3C-AlN, Ge incorporated on the Al sublattice, 1 in 27 by r2SCAN+rVV10 (remark: doubtful) -> M_tot per cell 0.333 Bohr magnetons, largest local magnetic moment (spin contribution) 0.008 Bohr magnetons
SSb4Se2Te3, As incorporated on the Se sublattice (6-fold site) in a sheet, 1 in 4 by DFT-LDA (remark: doubtful) -> vacuum work function 5.30 eV
Ti2WSSe5, sheet by PET-OMAD-S (machine-learned potential) -> mixing enthalpy ΔH_mix with respect to Ti3SSe5 and W3SSe5 in the same 2D structure 23.98 meV per atom
BiGeScTe4, neutral Sc vacancy in a sheet, 28-atom cell, from the pure elements by WC (remark: doubtful: it includes the strain energy of another functional's geometry) -> energy of formation 4.03 eV
anhydrite II (CaO4S), (100) face, 10.5 Å film by DFT (r2SCAN) -> conduction band minimum below the vacuum level 1.33 eV
Fe2Co3Ni3 intermetallic in Pmmm by MEAM (force field) -> mean atomic volume 11.3 Å^3/atom
MgTa2O6 in P42/mnm, (001) surface, 13.8 Å film by DFT (PBEsol) -> specific surface energy 2.27 J m⁻²
Al3V3N8 in P-6 by DFT (PBEsol) -> a-axis lattice constant 8.023 Å, c 3.116 Å